Calculated properties

According to r²SCAN with HSE06 band edges + a polaron self-interaction correction, a Pb-on-Y substitution in Al5Y3O12 garnet (under the most favourable growth conditions for the dopant, Δμ_Pb = -1.39 eV and Δμ_Y = -8.43 eV relative to the elemental phases) (remark: not checked against measurements) has a formation energy with Fermi level at valence band top (charge 0) of 1.19 eV.

At the r²SCAN+rVV10 with HSE06 band edges + a hydrogenic model with r²SCAN's band mass level, an I-on-Se substitution in tetragonal ZnMgSe2 in #115 (ordered alloy, at the chemical-potential limit that minimizes the defect formation energy, μ_I = -1.19 eV and μ_Se = -1.66 eV referenced to the elements) (remark: not converged with the cell's size; not checked against measurements) shows a formation energy with Fermi level at valence band top (charge 0) of 1.68 eV.

At the r²SCAN+rVV10 with HSE06 band edges level, a Sc-on-Mg substitution in cubic CdMg3Te4 in #215 (ordered alloy, at the chemical-potential limit that minimizes the defect formation energy, μ_Sc = -2.06 eV and μ_Mg = -1.02 eV referenced to the elements) (remark: not checked against measurements) shows a formation energy with Fermi level at valence band top (charge +1) of -0.66 eV, a formation energy with Fermi level at valence band top (charge -1) of 4.99 eV and a formation energy with Fermi level in mid gap of 0.71 eV.

According to r²SCAN with HSE06 band edges, a Sr-on-Zn substitution in cubic Zn3MgSe4 in #215 (ordered alloy, at the chemical-potential limit that minimizes the defect formation energy, μ_Sr = -3.01 eV and μ_Zn = 0 eV referenced to the elements) (remark: not converged with the cell's size; not checked against measurements) has a formation energy with Fermi level at valence band top (charge +2) of 2.02 eV, a formation energy with Fermi level at valence band top (charge 0) of 1.53 eV and a formation energy with Fermi level in mid gap of 1.53 eV.

At the r²SCAN with HSE06 band edges level, H in an interstitial position in cubic Al3GaP4 in #215 (atomically ordered alloy, growth limit most favourable to defect formation, hydrogen chemical potential of -0.71 eV measured from the element) (remark: a lower state may be missing; not checked against measurements) shows a formation energy with Fermi level at valence band top (charge +1) of 0.81 eV, a formation energy with Fermi level at valence band top (charge -1) of 3.58 eV and a formation energy with Fermi level in mid gap of 1.96 eV.

According to r²SCAN with HSE06 band edges, a Hf-on-Mg substitution in Al2MgO4 spinel (under the most favourable growth conditions for the dopant, Δμ_Hf = -0.85 eV and Δμ_Mg = -0.96 eV relative to the elemental phases) (remark: not checked against measurements) has a formation energy with Fermi level at valence band top (charge -1) of 12.16 eV and a formation energy with Fermi level at valence band top (charge -2) of 19.63 eV.

According to HSE06 hybrid DFT, Ru on Ge's site in α-quartz GeO2 in P3121 (with the pure elements as reservoirs) (remark: a hybrid suits this metal reservoir poorly; not checked against measurements) has a formation energy with Fermi level at valence band top (charge +2) of 0.24 eV.

According to r²SCAN with HSE06 band edges, interstitial Pd in WO3 in P21/c (in the growth that favours it most, with chemical potentials relative to the elements of 0 eV for Pd) (remark: a lower state may be missing; not checked against measurements) has a formation energy with Fermi level at valence band top (charge +4) of -6.40 eV, a formation energy with Fermi level at valence band top (charge +3) of -4.67 eV, a formation energy with Fermi level at valence band top (charge +2) of -2.76 eV, a formation energy with Fermi level at valence band top (charge +1) of -0.45 eV and a formation energy with Fermi level at valence band top (charge -2) of 8.88 eV.

At the r²SCAN with HSE06 band edges level, N in an interstitial position in orthorhombic ZnMgO2 in #26 (atomically ordered alloy, growth limit most favourable to defect formation, nitrogen chemical potential of -1.03 eV measured from the element) (remark: a lower state may be missing; an unsure finite-size correction; not checked against measurements) shows a formation energy with Fermi level at valence band top (charge +3) of 1.71 eV.

According to r²SCAN with HSE06 band edges, a C-on-P substitution in cubic AlGa3P4 in #215 (ordered alloy, at the chemical-potential limit that minimizes the defect formation energy, μ_C = 0 eV and μ_P = -1.05 eV referenced to the elements) (remark: not checked against measurements) has a formation energy with Fermi level at valence band top (charge -1) of 2.34 eV and a formation energy with Fermi level in mid gap of 1.20 eV.

At the r²SCAN with HSE06 band edges level, an Au-on-Zr substitution in orthorhombic ZrPbO3 (under the most favourable growth conditions for the dopant, Δμ_Au = 0 eV and Δμ_Zr = -9.04 eV relative to the elemental phases) (remark: not checked against measurements) shows a formation energy with Fermi level at valence band top (charge -4) of 10.81 eV.

According to HSE06 hybrid DFT, Cr in an interstitial position in rhombohedral TiBaO3 (atoms exchanged with reservoirs of the pure elements) (remark: a lower state may be missing; an unsure finite-size correction; a hybrid suits this metal reservoir poorly; not checked against measurements) has a formation energy with Fermi level at valence band top (charge +6) of -6.61 eV.

According to r²SCAN with HSE06 band edges, Ir on Bi's site in Aurivillius-phase SrBi2Ta2O9 in Cmc21 (in the growth that favours it most, with chemical potentials relative to the elements of 0 eV for Ir and -1.24 eV for Bi) (remark: not checked against measurements) has a formation energy with Fermi level at valence band top (charge -1) of 5.53 eV, a formation energy with Fermi level at valence band top (charge -2) of 8.83 eV and a formation energy with Fermi level in mid gap of 2.30 eV.

At the r²SCAN with HSE06 band edges level, Ag in an interstitial position in wurtzite BeO in #186 (best-case growth conditions for incorporation, μ_Ag = 0 eV with the elemental standard state as zero) (remark: a lower state may be missing; an unsure finite-size correction; not checked against measurements) shows a formation energy with Fermi level at valence band top (charge +3) of 3.84 eV and a formation energy with Fermi level at valence band top (charge +2) of 4.40 eV.

At the r²SCAN with HSE06 band edges level, a Nb-on-Zn substitution in zincblende ZnS (under the most favourable growth conditions for the dopant, Δμ_Nb = -0.54 eV and Δμ_Zn = -0.09 eV relative to the elemental phases) (remark: an unsure finite-size correction; not checked against measurements) shows a formation energy with Fermi level at valence band top (charge +3) of -1.02 eV.

At the r²SCAN+rVV10 with HSE06 band edges level, a Nb-on-Al substitution in cubic Al4Sb3As in #215 (ordered alloy, at the chemical-potential limit that minimizes the defect formation energy, μ_Nb = -0.81 eV and μ_Al = -0.37 eV referenced to the elements) (remark: not checked against measurements) shows a formation energy with Fermi level at valence band top (charge +2) of 2.25 eV, a formation energy with Fermi level at valence band top (charge +1) of 2.21 eV, a formation energy with Fermi level at valence band top (charge 0) of 2.54 eV, a formation energy with Fermi level at valence band top (charge -1) of 4.02 eV and a formation energy with Fermi level in mid gap of 2.54 eV.

At the HSE06 hybrid DFT level, an Au-on-Al substitution in monoclinic Al7ScN8 in #8 (atomically ordered alloy, substitution at the 2a Wyckoff site, 4 neighbouring N atoms, average site–N distance 1.91 Å, atoms exchanged with the pure elements) (remark: not checked against measurements) shows a formation energy with Fermi level at valence band top (charge -2) of 12.57 eV.

At the r²SCAN+rVV10 with HSE06 band edges + a hydrogenic model with r²SCAN's band mass level, a Br-on-S substitution in galena (PbS) in #225 (under the most favourable growth conditions for the dopant, Δμ_Br = -1.59 eV and Δμ_S = -1.34 eV relative to the elemental phases) (remark: not checked against measurements) shows a formation energy with Fermi level at valence band top (charge 0) of 0.45 eV.

At the r²SCAN+rVV10 with HSE06 band edges level, a Si-on-Al substitution in tetragonal AlGaSb2 in #115 (ordered alloy, at the chemical-potential limit that minimizes the defect formation energy, μ_Si = 0 eV and μ_Al = -0.48 eV referenced to the elements) (remark: not checked against measurements) shows a formation energy with Fermi level at valence band top (charge +1) of 0.07 eV, a formation energy with Fermi level at valence band top (charge -1) of 2.80 eV and a formation energy with Fermi level in mid gap of 0.62 eV.

At the HSE06 hybrid DFT level, Ti in an interstitial position in 2H-WS2 (atoms exchanged with reservoirs of the pure elements) (remark: a lower state may be missing; a hybrid suits this metal reservoir poorly; not checked against measurements) shows a formation energy with Fermi level at valence band top (charge +2) of -0.28 eV.

According to r²SCAN+rVV10 with HSE06 band edges, P in an interstitial position in triclinic Ge4SeS3 in #2 (atomically ordered alloy, growth limit most favourable to defect formation, phosphorus chemical potential of -0.09 eV measured from the element) (remark: a lower state may be missing; not checked against measurements) has a formation energy with Fermi level at valence band top (charge +3) of 1.43 eV, a formation energy with Fermi level at valence band top (charge +2) of 1.57 eV, a formation energy with Fermi level at valence band top (charge +1) of 1.66 eV, a formation energy with Fermi level at valence band top (charge 0) of 1.94 eV, a formation energy with Fermi level at valence band top (charge -1) of 2.04 eV and a formation energy with Fermi level in mid gap of 1.23 eV.

At the r²SCAN+rVV10 with HSE06 band edges level, Br on Se's site in rock-salt PbSe in Fm-3m (in the growth that favours it most, with chemical potentials relative to the elements of -1.58 eV for Br and -1.33 eV for Se) (remark: not checked against measurements) shows a formation energy with Fermi level at valence band top (charge +1) of -0.46 eV and a formation energy with Fermi level in mid gap of -0.10 eV.

At the r²SCAN with HSE06 band edges level, a C-on-B substitution in monoclinic Al7BN8 in #8 (ordered alloy, at the chemical-potential limit that minimizes the defect formation energy, μ_C = 0 eV and μ_B = -1.72 eV referenced to the elements) (remark: the host itself is unstable; the chemical potentials are unsure; an unsure finite-size correction; not checked against measurements) shows a formation energy with Fermi level at valence band top (charge -3) of 16.50 eV.

According to r²SCAN with HSE06 band edges + a hydrogenic model with r²SCAN's band mass, a Zn-on-In substitution in cubic Al3InAs4 in #215 (ordered alloy, at the chemical-potential limit that minimizes the defect formation energy, μ_Zn = -0.22 eV and μ_In = -0.56 eV referenced to the elements) (remark: not checked against measurements) has a formation energy with Fermi level at valence band top (charge 0) of 0.85 eV.

According to r²SCAN with HSE06 band edges, As in an interstitial position in ordered inverse spinel SnZn2O4 in #91 (best-case growth conditions for incorporation, μ_As = 0 eV with the elemental standard state as zero) (remark: a lower state may be missing; not checked against measurements) has a formation energy with Fermi level at valence band top (charge +2) of -0.48 eV and a formation energy with Fermi level at valence band top (charge +1) of 2.09 eV.

At the r²SCAN+rVV10 with HSE06 band edges level, Al on Cd's site in zinc-blende CdTe in F-43m (in the growth that favours it most, with chemical potentials relative to the elements of 0 eV for Al and -0.08 eV for Cd) (remark: not checked against measurements) shows a formation energy with Fermi level at valence band top (charge +1) of -0.94 eV and a formation energy with Fermi level in mid gap of -0.15 eV.

According to r²SCAN+rVV10 with HSE06 band edges, a P-on-Al substitution in tetragonal Al2SbAs in #115 (ordered alloy, at the chemical-potential limit that minimizes the defect formation energy, μ_P = -0.98 eV and μ_Al = -0.48 eV referenced to the elements) (remark: not checked against measurements) has a formation energy with Fermi level at valence band top (charge +2) of 1.84 eV, a formation energy with Fermi level at valence band top (charge +1) of 2.15 eV, a formation energy with Fermi level at valence band top (charge 0) of 2.86 eV, a formation energy with Fermi level at valence band top (charge -2) of 6.37 eV and a formation energy with Fermi level in mid gap of 2.82 eV.

According to r²SCAN with HSE06 band edges + a polaron self-interaction correction, a B-on-Ga substitution in monoclinic Al7GaN8 in #8 (ordered alloy, at the chemical-potential limit that minimizes the defect formation energy, μ_B = -1.45 eV and μ_Ga = 0 eV referenced to the elements) (remark: not checked against measurements) has a formation energy with Fermi level at valence band top (charge +1) of 1.24 eV.

At the r²SCAN with HSE06 band edges + a polaron self-interaction correction level, a Bi-on-Cd substitution in hawleyite (CdS) (under the most favourable growth conditions for the dopant, Δμ_Bi = 0 eV and Δμ_Cd = -0.91 eV relative to the elemental phases) (remark: not checked against measurements) shows a formation energy with Fermi level at valence band top (charge 0) of 1.34 eV.

At the r²SCAN with HSE06 band edges level, a Cu-on-Hf substitution in tetragonal HfSiO4 in #141 (under the most favourable growth conditions for the dopant, Δμ_Cu = -0.47 eV and Δμ_Hf = -9.45 eV relative to the elemental phases) (remark: not checked against measurements) shows a formation energy with Fermi level at valence band top (charge +1) of 4.25 eV, a formation energy with Fermi level at valence band top (charge -1) of 6.06 eV, a formation energy with Fermi level at valence band top (charge -2) of 8.19 eV and a formation energy with Fermi level in mid gap of 0.95 eV.